Calculated properties

Formula  Space group  Functional  Result
Ti2TaCu6  P6/mmm  PBEsol  lowest q = 0 optical phonon frequency ν_opt (minus sign if imaginary) 95.10 cm-1; phonon-limited in-plane resistivity ρab at 300 K 25.33 μΩ cm; c-axis electron-phonon resistivity at 300 K 11.27 μΩ cm; λep 0.325; electronic mean free path ℓ at 300 K 7.130 nm
Ta-Rh compound TaRh2  Cmcm, No. 63  PBEsol  ΔEf -0.5 eV atom⁻¹